Computed values

At the optB88-vdW level, a neutral Te vacancy in KTlTeSe4 (Cm) (28-atom cell, from the pure elements) (remark: doubtful: it includes the strain energy of another functional's geometry) shows a ΔEf of 1.43 eV.
At the PBEsol level, a Sc dopant on an As site (Sc_As) in Cu3AsS4 (No. 215) (1 in 4) shows a substitution energy E_sub of -3.70 eV.
According to r2SCAN+D3(BJ), a two-dimensional crystal of ordered Sn0.5Ge0.5Bi2Te4 (No. 8) (2 layers) has a cleavage energy of 0.36 J/m2.
According to r2SCAN+D4, a Cl dopant on a Te site (Cl_Te) (site 5 of 5) in Zn7Se2Te5 (No. 8) (1 in 15) has a substitution energy E_sub of 0.89 eV.
According to r2SCAN, MoW2Al3O12 (No. 12) (remark: doubtful: the cell and its end members may not have kept one structure) has an E_mix (ref. WAlO4 and MoAlO4, both Cmmm) of -23.36 meV atom⁻¹.
At the r2SCAN level, Hf substituting for Y (next to 3 S, 1 Se and 2 Si) in Y4SiSeS2 (P2/m) (1 in 16) shows an a of 6.894 Å, a length of lattice vector b of 3.990 Å, a lattice parameter c of 6.974 Å, an avg. dopant–NN distance (6 neighbors) of 2.750 Å and a volume change per atom of -1.383 %.
At the HSE06 level, a neutral Ga vacancy in HfCo2Ga (Fm-3m) (32-atom cell, from the pure elements) (remark: doubtful: it includes the strain energy of another functional's geometry) shows a ΔEf of 4.43 eV.
According to PBEsol, the (110) face of TaWCr2 (No. 225) (6.4 Å film) has a surface energy per unit area of 3.43 J/m2.